Q: What does PBEsol give for Se substituting for In in chalcopyrite AgInS2 in I-42d (1 in 8) (remark: doubtful)?
A: The net spin moment of the cell is 0.333 μB and the largest spin moment on one atom is 0.067 μB.

Task: estimate the BEEF-vdW result for a Cl-for-O substitution (site 2 of 2) in a sheet of CoSb2O3Br2 (1-in-12 replacement) (remark: not the ground state).
Answer: net spin moment of the cell 11 μB and largest spin moment on one atom 2.481 μB

Q: What does PBEsol give for a neutral In-site vacancy (site 1 of 3) in Sc2In3Ga3N8 in No. 156 (simulation box of 48 atoms)?
A: The net spin moment of the cell is 3 μB and the largest spin moment on one atom is 0.620 μB.

Task: estimate the SCAN+rVV10 result for a neutral native O interstitial in fluorite urania (simulation box of 24 atoms).
Answer: net spin moment of the cell 14 μB and largest spin moment on one atom 1.935 μB

Q: What does PBEsol give for a neutral Zn-on-Na antisite defect in CaIrO3-type sodium zinc fluoride (simulation box of 30 atoms) (remark: doubtful)?
A: The net spin moment of the cell is 0.408 μB and the largest spin moment on one atom is 0.148 μB.

Task: estimate the MGGAC result for a Cu-for-Hg substitution in hexagonal mercury(II) oxide (1-in-12 replacement).
Answer: net spin moment of the cell 0.997 μB and largest spin moment on one atom 0.688 μB

Task: estimate the rVV10 result for a neutral H interstitial in In8Te2Se3S3 in Pm (32-atom cell) (remark: doubtful: the moment doesn't fit the electron count, so bands are partly filled on this k-mesh).
Answer: net spin moment of the cell 0.684 μB and largest spin moment on one atom 0.084 μB

Task: estimate the LDA result for N substituting for O (site 1 of 3) in IrS2O8 in C2/m (1 in 24) (remark: doubtful: the moment doesn't fit the electron count, so bands are partly filled on this k-mesh).
Answer: net spin moment of the cell 1.825 μB and largest spin moment on one atom 0.421 μB

Q: What does r2SCAN+rVV10 give for Ge substituting for Sb in La3Mn2Sb3O14 in R-3m (1 in 6)?
A: The net spin moment of the cell is 19 μB and the largest spin moment on one atom is 4.215 μB.

Q: What does r2SCAN+rVV10 give for a Ni-for-Cu substitution in Cu2CdSnSe3Te in No. 8 (with 12.5% nickel) (remark: doubtful: the moment doesn't fit the electron count, so bands are partly filled on this k-mesh)?
A: The net spin moment of the cell is 1.166 μB and the largest spin moment on one atom is 0.938 μB.

Task: estimate the r2SCAN+rVV10 result for a neutral Pd-on-Fe antisite defect in a sheet of FePd2O6 (simulation box of 36 atoms).
Answer: net spin moment of the cell 12 μB

Task: estimate the HSE06 result for a Sn-for-As substitution in Rb2NaAs in No. 194 (1-in-8 replacement).
Answer: net spin moment of the cell 1.003 μB

Task: estimate the HISS result for a neutral Fe-on-B antisite defect (site 1 of 2) in iron pyroborate (Fe2B2O5) in No. 2 (simulation box of 36 atoms).
Answer: net spin moment of the cell 37 μB and largest spin moment on one atom 4.014 μB

Q: What does r2SCAN+rVV10 give for a neutral W-site vacancy (site 2 of 2) in CuInW2O8 in No. 3 (simulation box of 24 atoms)?
A: The net spin moment of the cell is 4 μB and the largest spin moment on one atom is 0.968 μB.

Task: estimate the r2SCAN+D4 result for a neutral Rb-site vacancy in rubidium rhodizonate (RbC3O3) in No. 12 (simulation box of 28 atoms).
Answer: net spin moment of the cell 1 μB and largest spin moment on one atom 0.101 μB

Q: What does OFR2 give for W substituting for Al (4-fold site) in theta-Al2O3 in C2/m (1 in 12)?
A: The net spin moment of the cell is 3 μB and the largest spin moment on one atom is 2.200 μB.